[SCAN] PbGeBi2 in P3m1, #156: computed bandgap energy = 0.00 eV
[PW91] Ta3Se8 in R-3, #148: computed bandgap energy = 0.00 eV
[PBE+D3(BJ)] B5NP4 in Cm: computed bandgap energy = 0.84 eV
[HSE06@PBE] 6H-zinc sulfide: computed bandgap energy = 3.57 eV; vs lab value: band gap = 3.84 eV (6H)
[GW (G0W0 from PBE)] zinc-blende BP in F-43m, +1.5% uniaxial strain along [111]: computed bandgap energy = 1.92 eV; vs lab value: unstrained BP (F-43m): band gap = 2.0 eV (298 K)
[GW (G0W0 from PBE)] Ga4SeS3 in P3m1, -2.4% biaxial strain in the (0001) plane, other dimensions held: computed bandgap energy = 2.30 eV
[LDA (VWN)] 2H-WS2 in P63/mmc, +3% biaxial strain in the (0001) plane: computed bandgap energy = 0.55 eV; vs lab value: unstrained WS2 (P63/mmc): band gap = 1.35 eV (indirect)
[DFT-PBE] ordered Hf0.25Zr0.75 in P-6m2, #187: computed bandgap energy = 0.00 eV